WTa2CN2 (space group Pm), uniaxially strained by +3.6% along [001], zero transverse strain
functional: DFT-r2SCAN
mean distance to the nearest neighbour: 2.102 Å
shortest distance from W to its first shell of neighbours: 2.159 Å
longest distance from W to its first shell of neighbours: 2.179 Å

MnCs2S2 (space group Ibam), uniaxially strained by +1.5% along [001], zero transverse strain
functional: DFT-PBEsol
mean distance to the nearest neighbour: 2.864 Å
shortest distance from Cs to its first shell of neighbours: 3.529 Å
longest distance from Cs to its first shell of neighbours: 4.024 Å

Ta5N6 (space group P63/mcm), +4.5% biaxial strain in the (10-10) plane, other dimensions held
functional: DFT-PBEsol
mean distance to the nearest neighbour: 2.178 Å
shortest distance from N to its first shell of neighbours: 2.162 Å
longest distance from N to its first shell of neighbours: 2.276 Å

ordered NbSe0.5Te1.5, ultrathin sheet
functional: DFT-PBEsol
mean distance to the nearest neighbour: 2.671 Å
height between the outermost atoms: 3.769 Å
lattice constant a: 3.548 Å
lattice constant b: 6.222 Å
mean distance from the Nb site to its 6 nearest neighbours: 2.737 Å

Ni6SbTe2 (space group I4mm), applied [001]–[100] shear of +2.25%
functional: DFT-PBEsol
mean distance to the nearest neighbour: 2.511 Å
shortest distance from Te to its first shell of neighbours: 2.456 Å
longest distance from Te to its first shell of neighbours: 2.669 Å

Ge2SbScTe5 (space group P3m1), +3.6% biaxial (0001) strain at constant perpendicular cell length
functional: rVV10
mean distance to the nearest neighbour: 3.007 Å
shortest distance from Te to its first shell of neighbours: 2.957 Å
longest distance from Te to its first shell of neighbours: 3.235 Å

MoNbTa2C4 (space group R3m), lattice fixed to that of Hf2NbMoC4
functional: DFT-PBE
mean distance to the nearest neighbour: 2.253 Å
mean distance from the Ta site to its 6 nearest neighbours: 2.269 Å

NbVO4 (space group Cmmm), +3% biaxial (001) strain at constant perpendicular cell length
functional: DFT-r2SCAN
mean distance to the nearest neighbour: 2.014 Å
shortest distance from V to its first shell of neighbours: 2.027 Å
longest distance from V to its first shell of neighbours: 2.124 Å

SnCsCl3 (space group Pm-3m), lattice fixed to that of CsSnBr3
functional: DFT-PBEsol
mean distance to the nearest neighbour: 3.131 Å
mean distance from the Cl site to its 2 nearest neighbours: 2.892 Å

HfSi5N8 (space group R-3m), lattice fixed to that of GeSi5N8
functional: DFT-PBEsol
mean distance to the nearest neighbour: 1.799 Å
mean distance from the Hf site to its 6 nearest neighbours: 2.038 Å

CoWS2Br2, sheet
functional: DFT (LDA)
mean distance to the nearest neighbour: 2.369 Å
height between the outermost atoms: 5.067 Å
lattice constant a: 3.242 Å
lattice constant b: 4.652 Å
mean distance from the W site to its 6 nearest neighbours: 2.446 Å

Ni3Ag3Sn2 (space group P4mm), +4.5% shear strain between [110] and [001]
functional: DFT-PBEsol
mean distance to the nearest neighbour: 2.623 Å
shortest distance from Sn to its first shell of neighbours: 2.534 Å
longest distance from Sn to its first shell of neighbours: 3.194 Å

Al3P2As (space group P3m1), applied [11-20]–[1-100] shear of +2.25%
functional: DFT-PBEsol
mean distance to the nearest neighbour: 2.380 Å
shortest distance from As to its first shell of neighbours: 2.418 Å
longest distance from As to its first shell of neighbours: 2.454 Å

Sc4InN5 (space group R-3m), +1.5% uniaxial strain along [11-20], other dimensions held
functional: DFT-r2SCAN
mean distance to the nearest neighbour: 2.262 Å
shortest distance from In to its first shell of neighbours: 2.309 Å
longest distance from In to its first shell of neighbours: 2.328 Å

In6As3SbP2 (space group P31m), uniaxially strained by -3% along [0001], zero transverse strain
functional: DFT-PBEsol
mean distance to the nearest neighbour: 2.572 Å
shortest distance from As to its first shell of neighbours: 2.602 Å
longest distance from As to its first shell of neighbours: 2.616 Å

Ag2H2OSe (space group Pm), lattice fixed to that of Ag2H2OS
functional: DFT-PBEsol
mean distance to the nearest neighbour: 1.560 Å
mean distance from the Se site to its first shell of neighbours: 1.528 Å